Calculated properties

We ran DFT (PBEsol) on GaSc2C in R3m and found that its frequency of the lowest Γ-point optical mode (negative values denote imaginary frequencies) is 87.32 cm-1.

We ran r2SCAN meta-GGA on InLiAg2Br2Cl4 in P1 and found that its frequency of the lowest Γ-point optical mode (negative values denote imaginary frequencies) is 34.05 cm-1, its ε_∞ (isotropic average) is 3.564 and its static refractive index n(0) averaged over directions is 1.888.

We ran MACE-MPA-0 (machine-learned potential) on Cs2Sn2Cl5I in Amm2 and found that its frequency of the lowest Γ-point optical mode (negative values denote imaginary frequencies) is -80.71 cm-1.

When Pd2Co2Sr3BaN2 in Fmmm (+1% biaxial strain in (010), no Poisson relaxation) is calculated with DFT (PBEsol), the frequency of the lowest Γ-point optical mode (negative values denote imaginary frequencies) is -34.86 cm-1.